Simulation summary

Ca3Ir2Si3 (space group Pnma), 193Ir Mössbauer spectrum; r²SCAN; Ir quadrupole splitting 1.78 mm/s; iridium electric field gradient (Vzz) 10.4 ×10²¹ V/m²; EFG asymmetry parameter η at the Ir site 0.82
Mg2Au2Al3 (space group C2/m), 197Au Mössbauer spectrum; r²SCAN; Au quadrupole splitting -1.14 mm/s; gold electric field gradient (Vzz) -10.7 ×10²¹ V/m²; EFG asymmetry parameter η at the Au site 0.17
Sc2AuSi (space group Amm2), 197Au Mössbauer spectrum; r²SCAN; Au quadrupole splitting 1.66 mm/s; gold electric field gradient (Vzz) 14.7 ×10²¹ V/m²; EFG asymmetry parameter η at the Au site 0.64
Y2Rh3Ir2B4 (space group Fmmm), 193Ir Mössbauer spectrum; r²SCAN; Ir quadrupole splitting -2.01 mm/s; iridium electric field gradient (Vzz) -11.6 ×10²¹ V/m²; EFG asymmetry parameter η at the Ir site 0.87